When SnSi5P6 (space group Cm) is calculated with SevenNet-0 (machine-learned potential) (remark: doubtful: it includes the strain energy of another functional's geometry), the energy of mixing ΔE_mix (reference states: SnP and SiP, both in space group R3m) is 29.93 meV/atom.